DFT results

WMoS4, sheet, -2% uniaxial strain along a shortest lattice vector
functional: DFT (PBEsol)
transverse strain in the plane: 0.428 %

Bi$_{3}$SbTe$_{6}$, 2D sheet, uniaxial ε = -1.2% along the shortest lattice translation
functional: DFT (PBE)
transverse strain in the plane: 0.296 %